Task: estimate the HSE06+rVV10 on r²SCAN+rVV10 geometries result for one Cr atom on a free-standing 1H-WSe₂ sheet with a WSe3 vacancy complex cut from the top side, three Se neighbours of the missing W being absent (remark: the same calculation in r2SCAN+rVV10 missed its lab check).
Answer: −ΔE_ads at the most stable site, relative to the free atom 3.78 eV, ETS (through-sheet penetration, free atom = 0) -3.68 eV, ΔE_min (ref. adatom on pristine sheet) -3.03 eV and energy of the penetration transition state referenced to the adatom on the pristine sheet -2.93 eV

Q: What does r²SCAN give for the Mn_Cu-N_i pair in copper (Cu) (#225) (supercell of 108 sites, pair distance 3.09 Å, 3 shared host neighbours, N with 6 neighbouring Cu) (remark: not checked against measurements)?
A: The pair binding energy (positive when binding is favorable) is 0.009 eV.

Task: estimate the HSE06+rVV10 on r²SCAN+rVV10 geometries result for single Zn atom on freestanding monolayer 1H-WS₂ with a V_W defect (remark: the same calculation in r2SCAN+rVV10 missed its lab check).
Answer: −ΔE_ads at the most stable site, relative to the free atom 3.77 eV and ΔE_min (ref. adatom on pristine sheet) -3.57 eV

Q: What does rev-vdW-DF2 on r²SCAN+rVV10 geometries give for Cu adatom on a free-standing 1H-MoSe₂ monolayer with two neighbouring V_Se2 column vacancies, top and bottom Se missing in each (remark: the same calculation in r2SCAN+rVV10 missed its lab check)?
A: The −ΔE_ads at the most stable site, relative to the free atom is 3.02 eV, the ETS (through-sheet penetration, free atom = 0) is -1.92 eV, the ΔE_min (ref. adatom on pristine sheet) is -1.80 eV and the energy of the penetration transition state referenced to the adatom on the pristine sheet is -0.70 eV.

Q: What does r²SCAN+rVV10 give for one Cr atom on an ideal, vacancy-free GaS ML membrane (freestanding) (remark: this method missed its lab check)?
A: The −ΔE_ads at the most stable site, relative to the free atom is 0.90 eV, the ETS (through-sheet penetration, free atom = 0) is 0.29 eV, the energy change on moving one Cr atom from the bulk to its most stable site is 2.84 eV and the energy change on moving one Cr atom from the bulk to the transition state for crossing the sheet is 4.04 eV.

Task: estimate the RPBE on r²SCAN+rVV10 geometries result for one Zn atom on free-standing monolayer 1T-ZrS2 with one S vacancy in the upper face (remark: the same calculation in r2SCAN+rVV10 missed its lab check).
Answer: −ΔE_ads at the most stable site, relative to the free atom 0.39 eV, ETS (through-sheet penetration, free atom = 0) 1.65 eV, ΔE_min (ref. adatom on pristine sheet) -0.79 eV and energy of the penetration transition state referenced to the adatom on the pristine sheet 1.26 eV

Task: estimate the HSE06+rVV10 on r²SCAN+rVV10 geometries result for single tungsten atom on free-standing graphene with a V6 hexavacancy (one ring) (remark: the same calculation in r2SCAN+rVV10 missed its lab check).
Answer: −ΔE_ads at the most stable site, relative to the free atom 8.92 eV and ΔE_min (ref. adatom on pristine sheet) -8.37 eV

Q: What does r²SCAN+rVV10 give for Co/1H-MoSe₂ free-standing monolayer with one Se2 double vacancy, both Se atoms of a column removed (one Co atom) (remark: this method missed its lab check)?
A: The −ΔE_ads at the most stable site, relative to the free atom is 3.50 eV, the ETS (through-sheet penetration, free atom = 0) is -2.25 eV, the energy change on moving one Co atom from the bulk to its most stable site is 1.39 eV, the energy change on moving one Co atom from the bulk to the transition state for crossing the sheet is 2.65 eV, the ΔE_min (ref. adatom on pristine sheet) is -1.50 eV and the energy of the penetration transition state referenced to the adatom on the pristine sheet is -0.24 eV.

Task: estimate the r²SCAN+rVV10 result for single Pt atom on Se-deficient freestanding monolayer 1H-WSe₂, two neighbouring Se atoms removed from the top surface (remark: this method missed its lab check).
Answer: −ΔE_ads at the most stable site, relative to the free atom 6.16 eV, energy change on moving one Pt atom from the bulk to its most stable site -0.05 eV and ΔE_min (ref. adatom on pristine sheet) -3.47 eV

Task: estimate the HSE06+rVV10 on r²SCAN+rVV10 geometries result for V adatom on a free-standing 1T-PtSe₂ monolayer with a nearest-neighbour Se divacancy across the layer, one vacancy in the top and one in the bottom face (remark: the same calculation in r2SCAN+rVV10 missed its lab check; a lower state that displaces an atom of the sheet isn't counted).
Answer: −ΔE_ads at the most stable site, relative to the free atom 4.80 eV and ΔE_min (ref. adatom on pristine sheet) -2.10 eV

Q: What does HSE06+rVV10 on r²SCAN+rVV10 geometries give for one Li atom on free-standing single-layer 1H-MoS₂ with 3 vacant S columns around one ring (remark: the same calculation in r2SCAN+rVV10 missed its lab check)?
A: The −ΔE_ads at the most stable site, relative to the free atom is 3.14 eV, the ETS (through-sheet penetration, free atom = 0) is -0.65 eV, the ΔE_min (ref. adatom on pristine sheet) is -1.21 eV and the energy of the penetration transition state referenced to the adatom on the pristine sheet is 1.28 eV.

Task: estimate the HSE06+rVV10 on r²SCAN+rVV10 geometries result for Al/GaS monolayer with one upper-face S monovacancy (one Al atom, no substrate) (remark: the same calculation in r2SCAN+rVV10 missed its lab check; a lower state that displaces an atom of the sheet isn't counted).
Answer: −ΔE_ads at the most stable site, relative to the free atom 2.31 eV and ΔE_min (ref. adatom on pristine sheet) -1.42 eV

Q: What does r²SCAN+rVV10 give for one Li atom on free-standing monolayer 1H-WS2 with O in place of one S of the upper face (remark: this method missed its lab check)?
A: The −ΔE_ads at the most stable site, relative to the free atom is 1.84 eV, the ETS (through-sheet penetration, free atom = 0) is 3.56 eV, the energy change on moving one Li atom from the bulk to its most stable site is -0.22 eV, the energy change on moving one Li atom from the bulk to the transition state for crossing the sheet is 5.18 eV, the ΔE_min (ref. adatom on pristine sheet) is -0.39 eV and the energy of the penetration transition state referenced to the adatom on the pristine sheet is 5.01 eV.

Q: What does r²SCAN+rVV10 give for Ag adatom on a free-standing 1H-WSe₂ monolayer with two neighbouring V_Se2 column vacancies, top and bottom Se missing in each (remark: this method missed its lab check)?
A: The −ΔE_ads at the most stable site, relative to the free atom is 2.68 eV, the ETS (through-sheet penetration, free atom = 0) is -0.68 eV, the energy change on moving one Ag atom from the bulk to its most stable site is 0.49 eV, the energy change on moving one Ag atom from the bulk to the transition state for crossing the sheet is 2.49 eV, the ΔE_min (ref. adatom on pristine sheet) is -1.97 eV and the energy of the penetration transition state referenced to the adatom on the pristine sheet is 0.03 eV.

Q: What does r²SCAN+rVV10 give for Na/1H-WS₂ free-standing monolayer with one S2 double vacancy, both S atoms of a column removed (one Na atom) (remark: this method missed its lab check)?
A: The −ΔE_ads at the most stable site, relative to the free atom is 2.16 eV, the ETS (through-sheet penetration, free atom = 0) is 5.29 eV, the energy change on moving one Na atom from the bulk to its most stable site is -1.02 eV, the energy change on moving one Na atom from the bulk to the transition state for crossing the sheet is 6.42 eV, the ΔE_min (ref. adatom on pristine sheet) is -1.11 eV and the energy of the penetration transition state referenced to the adatom on the pristine sheet is 6.34 eV.

Q: What does r²SCAN+rVV10 on rev-vdW-DF2 geometries give for Ni/1H-NbS₂ free-standing monolayer with one S2 double vacancy, both S atoms of a column removed (one Ni atom) (remark: this method missed its lab check; noisy, as this method makes the sheet falsely magnetic)?
A: The −ΔE_ads at the most stable site, relative to the free atom is 4.55 eV, the ETS (through-sheet penetration, free atom = 0) is -3.57 eV, the ΔE_min (ref. adatom on pristine sheet) is -0.39 eV and the energy of the penetration transition state referenced to the adatom on the pristine sheet is 0.60 eV.

Q: What does r²SCAN+rVV10 give for one Cs atom on free-standing graphene with a single C vacancy (remark: this method missed its lab check)?
A: The −ΔE_ads at the most stable site, relative to the free atom is 2.78 eV, the ETS (through-sheet penetration, free atom = 0) is 7.97 eV, the energy change on moving one Cs atom from the bulk to its most stable site is -2.01 eV, the energy change on moving one Cs atom from the bulk to the transition state for crossing the sheet is 8.74 eV, the ΔE_min (ref. adatom on pristine sheet) is -1.04 eV and the energy of the penetration transition state referenced to the adatom on the pristine sheet is 9.71 eV.

Q: What does r²SCAN+rVV10 on rev-vdW-DF2 geometries give for Sn/1H-TaS₂ free-standing monolayer with one S2 double vacancy, both S atoms of a column removed (one Sn atom) (remark: this method missed its lab check; noisy, as this method makes the sheet falsely magnetic)?
A: The −ΔE_ads at the most stable site, relative to the free atom is 3.86 eV, the ETS (through-sheet penetration, free atom = 0) is -1.87 eV, the ΔE_min (ref. adatom on pristine sheet) is -0.33 eV and the energy of the penetration transition state referenced to the adatom on the pristine sheet is 1.67 eV.

Q: What does HSE06+rVV10 on r²SCAN+rVV10 geometries give for one Re atom on free-standing graphene with a 21.8° tilt boundary of pentagons and heptagons (remark: the same calculation in r2SCAN+rVV10 missed its lab check; a second code binds it more weakly)?
A: The −ΔE_ads at the most stable site, relative to the free atom is 0.53 eV and the ETS (through-sheet penetration, free atom = 0) is 2.98 eV.

Q: What does RPBE on r²SCAN+rVV10 geometries give for one W atom on free-standing monolayer h-BN with a four-atom hole (one N and its three neighbours) whose 6 rim atoms are replaced by O (remark: the same calculation in r2SCAN+rVV10 missed its lab check)?
A: The −ΔE_ads at the most stable site, relative to the free atom is -0.18 eV, the ETS (through-sheet penetration, free atom = 0) is 1.85 eV, the ΔE_min (ref. adatom on pristine sheet) is 0.07 eV and the energy of the penetration transition state referenced to the adatom on the pristine sheet is 1.74 eV.

Q: What does r²SCAN give for the Mo-N pair (Mo on Al's site and interstitial N) in Al (Fm-3m) (108-site supercell) (remark: not checked against measurements; the interaction reaches far, so further shells and periodic images may matter; may not be converged with the k-mesh)?
A: The maximum binding energy among the configurations examined (attraction positive) is 0.112 eV.

Q: What does r²SCAN+rVV10 give for one cobalt atom on a free-standing graphene sheet with a four-atom vacancy (a carbon atom and its three bonded neighbours removed) (remark: this method missed its lab check)?
A: The −ΔE_ads at the most stable site, relative to the free atom is 3.94 eV, the energy change on moving one Co atom from the bulk to its most stable site is 0.95 eV and the ΔE_min (ref. adatom on pristine sheet) is -3.12 eV.

Task: estimate the HSE06+rVV10 on r²SCAN+rVV10 geometries result for an Mn adatom on suspended graphene with a double vacancy in which 4 of the edge carbons are substituted by N (remark: the same calculation in r2SCAN+rVV10 missed its lab check).
Answer: −ΔE_ads at the most stable site, relative to the free atom 5.95 eV and ΔE_min (ref. adatom on pristine sheet) -5.92 eV

Q: What does HSE06-D3(BJ) on r²SCAN+rVV10 geometries give for a single B atom on a pristine freestanding h-BN monolayer (remark: barely checked against measurements)?
A: The energy required to remove the atom from its most stable site to the free-atom state is 0.59 eV.